Computed values

Compound; Space group; System; Method; Remark; Result
alpha-Al2O3; R-3c; defect pair of zinc replacing aluminum and zirconium replacing aluminum (Zn_Al–Zr_Al), lowest-energy configuration for each charge state; DD-r2SCAN; "the supercell may bias an open shell's anisotropy; not checked against measurements"; "slope of defect formation energy vs. (001) biaxial tensile strain, charge state -1, Fermi level at VBM -600 meV/%; strain derivative of the defect formation energy for uniaxial stress along [100] (tensile strain positive), charge state -1, EF at the VBM, minimum over defect orientations -235 meV/%; upper limit over orientations of the formation energy vs. tensile strain slope, uniaxial stress along [100], charge -1, Fermi energy at the valence band edge -197 meV/%"
third transition state in the aqueous cleavage of the W-O bond of WO2(OH)-OWO2OH (a cluster model of WO3) by oxalic acid; -; "3 further explicit waters, etchant at 1 mol/L, a path on which the metal first binds the new group; at this point: W-O breaks"; B3LYP-D4/C-PCM; -; "W(central)–O(leaving) bond length 3.028 angstrom; magnitude of the imaginary vibrational frequency 51 1/cm"
cubic Ir; Fm-3m; (111) cleavage through a layer of substitutional Nb on Ir sites, Nb areal density 3.91 nm⁻², i.e. 1 per 4 in-plane primitive cells, uncharged cell, interlayer spacing 2.22 Å at the cut; r2SCAN; -; unrelaxed cleavage energy at full separation 5.357 J m-2
C_O near the a-Al2O3/a-In3GaZn2O8 interface; -; 2.3 Å from interface 1 on the amorphous In3GaZn2O8 side; HSE06; "one site in one model; one charge is only metastable; the glass itself may hold the carrier; a nearby site is lower; a lower state of another sort isn't counted; includes a wider rearrangement of the stack; an unsure charge correction; this method missed its lab check"; (+6/+4) charge transition level above the a-In3GaZn2O8 VBM 2.64 eV
gaseous AlH2Ph; -; name: dihydrido(phenyl)aluminium; binary-encounter-Bethe (BEB) theory on Hartree-Fock orbitals with an ωB97M-V threshold; this method missed its lab check; σ_max (total electron-impact ionization) 16.3 Å²
hydroxylated monoclinic HfO2(001), with 7.6 bridging OH per nm²; -; "surface O atom (bonded to H and 2 Hf, and to Hf of the adsorbate; level with the adsorbate-free surface's top heavy atom) beside intact adsorbed Hf(NMe2)4, coverage 0.95 per nm²"; HSE06 ΔSCF on r2SCAN+rVV10 geometries; "its lab check passed, but had no case like this; at best metastable, as a reacted form is lower"; "EB(O 1s) (adsorbate-free surface E_vac = 0, calibrated to one experimental line) 536.87 eV; O 1s binding energy shift relative to the substrate peak 1.56 eV"
a-Si:H supercell of composition H12Si108 (hydrogen atomic fraction 10%); -; reaction Si-H + H2S → Si-SH + H2 of one molecule with one Si-H bond, mean from a sample of 3 typical bonds; PBE0-D3(BJ) on r2SCAN+rVV10 geometries; "the same calculation in r2SCAN+rVV10 missed its lab check on reaction energies; a learned potential made the glass; some cells of the glass have a lower form"; E_products − E_reactants (free molecule and empty glass as reactants, byproduct removed to the gas phase) -0.28 eV
silicon vacancy close to the Si(001)/Si4O5N2 interface; -; 5.1 Å into the Si from interface 1, at a site bonded to 4 Si; TASK; "one site in one model; one charge is only metastable; the same calculation in HSE06 missed its lab check"; thermodynamic transition level ε(-1/-2) relative to the Si valence band maximum 1.11 eV
amorphous mixed oxide of indium, gallium and zinc in the atomic proportions 4:1:1; -; "O atom (bonded to 4 In; 3.12 Å from the defect) at interstitial H (charge -1; as a hydroxyl; nearest metals Zn at 2.4 Å, In at 2.5 Å, Zn at 2.7 Å, In at 2.8 Å and In at 3.0 Å)"; HSE06 on r2SCAN geometries; "such values missed their lab check; a learned potential made the glass; it may ionize in a larger cell; metals trap two of the electrons, and in HSE06 such forms are almost never as stable as charge +1; the sign means little, as η is near 1"; ¹⁷O C_Q 1.93 MHz
Fe(110) carrying one adatom; -; reaction Fe* + 2 CH3COOH(g) → Fe(CH3COO)2(g) + H2(g) at the added Fe atom (originally bonded to 4 Fe), 1.44 nm² surface cell; RPBE//r2SCAN+rVV10; "not checked against measurements; its electronic state is in doubt"; net reaction energy per atom removed 0.50 eV
metal–ferroelectric–metal stack (P4mm PbTiO3 (001) film, IrO2 (110) electrodes with O termination, short-circuited); -; 11 cation planes thick, ending in TiO2, rutile IrO2 strained to fit the film, abrupt single-domain model, at the interface that the polarization points toward; r2SCAN+rVV10; "not checked against measurements; an electrode reconstructed; the film reconstructed here"; "interplanar distance from the film's interfacial cation layer to the nearest electrode plane 1.49 angstrom; out-of-plane buckling of the electrode's atomic layer adjacent to the film 0.11 angstrom; total Bader charge in the interface-side half of the electrode slab -2.85 e/nm²; average net charge on the film's outermost oxygen atoms from Bader analysis -1.13 e; largest outward offset of the film's O from its terminal cation layer 1.05 angstrom"
a 3-atom Pd cluster on α-cristobalite SiO2(101) with 2.4 OSiMe3 and 2.4 OH per nm²; -; lowest flat-lying form; r2SCAN+rVV10; "may include a change of the surface itself; an atom lies within the surface; the flat form isn't level"; "shortest Pd-Pd bond length in the cluster 2.47 angstrom; closest contact with a surface H atom 1.99 angstrom; Bader charge transfer from the cluster to the support (positive when the cluster loses electrons) 0.02 e; net spin magnetization of the cluster by Hirshfeld partitioning 0.0 μ_B; adhesion energy of the cluster to the support, without cluster relaxation energy (positive = attractive) 2.34 eV"
4H-SiC; P63mc; Rh on Si's site, 4H polytype, charge -1, spin 1, on the hexagonal site of Si, about Cs symmetry, nucleus: C with 3 Si at 1.83 Å and 1 Rh at 2.08 Å, 2.08 Å from the atom with the most spin; HSE06; the ground state is unsure; "smallest-magnitude principal value of the ¹³C hyperfine tensor 11.0 MHz; ¹³C hyperfine tensor eigenvalue with the second-largest absolute value 13.3 MHz; A(¹³C) principal value (largest in magnitude) 32.2 MHz; core polarisation term of the ¹³C isotropic HFCC -7.63 MHz"
amorphous mixed oxide of indium, gallium and zinc in the atomic proportions 5:1:6; -; "Zn atom (bonded to 5 O; 3.32 Å from the defect) at interstitial H (charge -1; as H on metal; nearest metals Zn at 1.7 Å, In at 1.9 Å, Zn at 2.2 Å, Zn at 3.3 Å and Zn at 3.3 Å)"; r2SCAN; "not checked against measurements; a learned potential made the glass; usually not the lowest form at this charge; without the cell's charged background, about 0.2 eV higher per unit of positive charge; with the core hole its sign may differ"; "Zn 1s binding energy shift in the initial-state approximation, relative to the Zn mean in the pristine film -0.09 eV; initial-state ΔBE(Zn 1s) vs. the same atom without the defect -0.17 eV"
InGaZnO4; P2/m; W on In's site next to Zn on Ga's site, Ga and Zn ordered in rows, charge +1, spin 1/2, on the In site with 6 O at a mean 2.19 Å, about C1 symmetry, nucleus: O with 1 W at 1.99 Å, 1 Zn at 2.07 Å and 2 In at 2.23 Å, 1.99 Å from the atom with the most spin; r2SCAN on HSE06 geometries; in a test radical the isotropic part was over 25% off the all-electron value; "isotropic hyperfine parameter a for ¹⁷O -7.92 MHz; anisotropic ¹⁷O hyperfine coupling constant b (A∥ = a + 2b) -5.39 MHz"
monoclinic ZrO2; -; defect pair of silicon replacing zirconium and strontium replacing zirconium (Si_Zr–Sr_Zr), charge -1, spin 1/2, about C1 symmetry, nucleus: Zr with 7 O at 2.03 to 2.24 Å, 2.21 Å from the atom with the most spin; PBEsol on HSE06 geometries; this charge is never the stable one; "quadrupole interaction constant eQV_zz/h for zirconium-91 29.4 MHz; Voronoi atomic spin population ρ -0.006 electrons"
wurtzite GaN with Ca on 8.33% of the cation sites and Nb on 4.17% of the cation sites; -; stress-free, one quasi-random Ga42Ca4Nb2N48 cell, uniform polarization reversal through the layered hexagonal structure; PBEsol; not checked against measurements; "transition-state energy for polarization switching, relative to the initial polar state 350.0 meV per formula unit; energy difference between the reversed and initial states at fixed dopant positions 3.8 meV per formula unit; spontaneous polarization Ps (half the switched charge along c) 126.4 μC/cm²"
ferroelectric t-KNbO3(001) (P4mm) between (001)-oriented platinum plates with no voltage across them; -; 16-cation-layer film, bottom/top termination NbO2/KO, fcc-Pt strained to the film lattice, abrupt monodomain model, upward polarization obtained by spontaneous switching of the downward state; TASK on r2SCAN+rVV10 geometries; "not checked against measurements; a band edge is near the Fermi level in r2SCAN+rVV10, so carriers may spill into the film"; internal electric field along the film normal (positive along the polarization) 0.3 MV/cm
amorphous oxide of Ga and Zn in the atomic ratio 5:1; -; "Zn atom (bonded to 5 O; 3.53 Å from the defect) at an O vacancy (charge 0; the missing O was bonded to 3 Ga; nearest metals Ga at 1.5 Å, Ga at 1.6 Å, Ga at 2.3 Å, Ga at 3.4 Å and Ga at 3.4 Å)"; r2SCAN; "not checked against measurements; a learned potential made the glass; with the core hole its sign may differ"; "Zn 1s binding energy shift in the initial-state approximation, relative to the Zn mean in the pristine film -0.31 eV; initial-state ΔBE(Zn 1s) vs. the same atom without the defect -0.05 eV"
amorphous mixed oxide of indium, gallium and zinc in the atomic proportions 3:2:1; -; O atom (bonded to 4 In at 2.08 to 2.18 Å), pristine structure from quench run 8; HSE06 on r2SCAN geometries; "such values missed their lab check; a learned potential made the glass"; ¹⁷O C_Q -2.05 MHz
reaction of an adsorbed hydrogen atom with Ti(CH3)Cl3* to produce surface-bound Ti(CH3)Cl2 and HCl species on the Si-terminated C49-TiSi2(021) facet (unit cell with a < c < b); -; -; RPBE//rev-vdW-DF2; "this method puts whole depositions too far uphill; an adsorbed state has a lower form, perhaps behind a barrier; the surface itself rearranges"; energy of reaction with all species adsorbed separately 0.84 eV
amorphous GeSe2; -; reaction Ge-Se + H2O → Ge-OH + H-Se of one molecule with one Ge-Se bond, at one 2.39 Å bond picked as typical, with the attacked Ge bonded to 4 Se, and the leaving Se to 2 Ge at an angle of 78° to the bond; transition-state theory on r2SCAN+rVV10; "not checked against measurements; a learned potential made the glass; the highest of 2 saddles; no tunnelling or back reaction"; log₁₀ A (pre-exponential factor A in s⁻¹, with zero-point correction, 900 °C) 9.9
protonolysis reaction Al(CH3)2Cl(g) + CH3CH2OH(g) → Al(CH3CH2O)(CH3)2(g) + HCl(g); -; -; collision-limit rate theory on r2SCAN-D4//ωB97X-D3(BJ); "the same calculation in ωB97M-V missed its lab check on rates; no saddle was found, and the real rate may be far lower"; "decadic logarithm of an upper limit on the reaction rate constant in cm³ per molecule per second at 100 °C in the high-pressure limit -14.3; decadic logarithm of an upper limit on the reaction rate constant in cm³ per molecule per second at 200 °C in the high-pressure limit -13.4; decadic logarithm of an upper limit on the reaction rate constant in cm³ per molecule per second at 300 °C in the high-pressure limit -12.9; decadic logarithm of an upper limit on the reaction rate constant in cm³ per molecule per second at 400 °C in the high-pressure limit -12.5"
layered hexagonal (held flat) Zn0.67Mg0.33O with Si on 4.17% of the cation sites and compensating vacancies on 4.17% of the cation sites; -; stress-free, one quasi-random Zn28Mg16Si2O48 cell; PBEsol; not checked against measurements; energy above the wurtzite phase 36.5 meV per formula unit
MoO2I2* → MoO2I* + I* on the Mo/Si-terminated (110) surface of tetragonal MoSi2; -; -; RPBE//rev-vdW-DF2; this method puts whole depositions too far uphill; energy of reaction with all species adsorbed separately -0.07 eV
amorphous mixed oxide of indium, gallium and zinc in the atomic proportions 1:2:1; -; "O atom (bonded to 1 In, 1 Ga and 1 Zn; 3.23 Å from the defect) at interstitial H (charge +1; as a hydroxyl; nearest metals Ga at 2.4 Å, Ga at 2.8 Å, Ga at 2.8 Å, Zn at 2.8 Å and Ga at 2.9 Å)"; r2SCAN; "such values missed their lab check; a learned potential made the glass; includes a lasting rearrangement of the glass"; "¹⁷O C_Q 5.39 MHz; EFG tensor asymmetry 0.54"
supported Nb_5 cluster on bare GaN(10-10); -; lowest-energy structure found, unreacted with the surface; PBEsol; "the same calculation in r2SCAN+rVV10 missed its lab check; the intact adatom is only metastable; a larger cell may hold a lower, longer shape"; "average adatom–adatom binding energy per atom of the cluster, isolated-adatom reference (positive = attractive) 0.64 eV; reaction energy for cluster(N) → cluster(N−1) + isolated adatom, all adsorbed 0.90 eV"
single Mn adatom on 3% biaxially tensile-strained Cu(100); -; -; transition-state theory on RPBE with r2SCAN+rVV10's prefactor; "not checked against measurements; the prefactor is assumed, and may be tenfold off"; "single-path rate of place exchange between adatom and surface atom at 25 °C 63000 s⁻¹; single-path rate of place exchange between adatom and surface atom at 100 °C 2.3e+06 s⁻¹; single-path rate of place exchange between adatom and surface atom at 250 °C 1.4e+08 s⁻¹; single-path rate of place exchange between adatom and surface atom at 400 °C 1.3e+09 s⁻¹"
dication [Ni(C2H8N2)3]²⁺ in water; -; "octahedral, triplet, ligand bound by 6 amine N; ligand, in any protonation state: ethylenediamine"; B3LYP-D4/C-PCM with 12 explicit outer waters; -; "mean nickel–amine nitrogen bond length 2.147 angstrom; no. of H-bonds donated to outer H₂O 3; number of solute–outer water hydrogen bonds with the solute as acceptor 0.00"
one Cr atom on free-standing monolayer 1H-MoS2 with one S vacancy in the upper face, at 4% biaxial tension; -; -; r2SCAN+rVV10; this method missed its lab check; "E_bind at the most favourable binding site, free-atom reference, positive when bound 3.21 eV; formation energy at the most stable site, referenced to bulk Cr 0.53 eV; most favorable site energy, adatom on the perfect sheet as reference -1.35 eV"
gaseous NiH(PH2)(CO)3; -; -; ωB97X-D3(BJ); a species has a lower, rearranged form; magnitude of the dipole moment 1.28 D
interstitial Sn in amorphous La2O3; -; charge q = +3, EF − E_VBM = Eg/2, mean of the per-cell minimum-energy sites; DD-PBE0 on r2SCAN geometries; "not checked against measurements; a learned potential made the glass; the glass settled further in some cells; this method may prefer other sites"; E_sol vs. isolated Sn atom -2.80 eV